Calculated properties

cubic ordered Ga$_{0.875}$Al$_{0.125}$As in F$\bar{4}$3m, No. 216, $\mathrm{Cu_{i}}$, atomically ordered alloy by DD-RSH-CAM → distance from the Cu atom to its nearest neighbour, As (charge +1) 2.48 Å
excess oxygen atom in a-Hf$_{41}$Si$_{11}$N$_{48}$, average over simulation cells, without tunneling correction by PBEsol + harmonic transition-state theory on rescaled r2SCAN geometries and vibrations (remark: not checked against measurements; an unconverged hop may be higher; the glass itself settled at a saddle, which makes this unsure; a most stable site has a host atom moved to another place, and a lower one may have been missed; for H in metallic glasses such barriers are mostly above the measured ones; a learned potential made the glass; may be off by several orders of magnitude) → log10 of the diffusivity in m²/s (25 °C) -49.3, log10 of the diffusivity in m²/s (100 °C) -40.7, log10 of the diffusivity in m²/s (400 °C) -25.5